Calculated properties

RPBE//rev-vdW-DF2 gives the reaction cyclo[CH(SiI2)CHCHCHCH]* → (Cp)* + SiI2* on Si-terminated NiSi2(111) (remark: a reactant or product has no intact minimum) an energy barrier for the surface reaction from the adsorbed initial state of 1.46 eV.
RPBE//rev-vdW-DF2 gives *SiHOCH(CH<sub>2</sub>N(CH<sub>3</sub>)<sub>2</sub>)(CH<sub>3</sub>) → *SiOCH(CH<sub>2</sub>N(CH<sub>3</sub>)<sub>2</sub>)(CH<sub>3</sub>) + *H over Ni(111) an energy barrier for the surface reaction from the adsorbed initial state of 0.05 eV.
RPBE//rev-vdW-DF2 gives CH<sub>3</sub>CHCH<sub>3</sub>* dissociation to CH<sub>3</sub>CCH<sub>3</sub>* + H* at the (110) surface of tungsten an energy barrier for the surface reaction from the adsorbed initial state of 0.56 eV.
RPBE//rev-vdW-DF2 gives the reaction CH3CCH2* → CH2CCH2* + H* on Cu(111) an energy barrier for the surface reaction from the adsorbed initial state of 1.15 eV.